First-principles data

formula, case, theory, remark, harmonic wavenumber [cm-1]
a-SiO2 with 4.1 surface OH sites per nm², "band of the rock of CH3 bonded to C (mixed with the rock of CH3 bonded to N; the lower in wavenumber of 2 such; one mode per cell) at the reacting site after the step O-H* + (O)2Hf(NEtMe)2* → (O)3Hf(NEtMe)* + HNEtMe (earlier: Hf(NEtMe)4 binds at O-H and loses NEtMe as HNEtMe, then the grafted group loses NEtMe as HNEtMe to another O-H), A_cell = 1.5 nm²", rev-vdW-DF2, "such values missed their lab check in r2SCAN+rVV10; one small patch, and a learned potential made the glass; the product may have lower forms", 1068